Calculated properties

| Compound | Symmetry | Case | Method | Remark | Fault energy per unit area [mJ/m²] |
|---|---|---|---|---|---|
| TiAl | P4/mmm | complex stacking fault on (111), with a shift of 1/6[-211] | LDA on r²SCAN geometries | the same calculation in r2SCAN missed its lab check | 370 |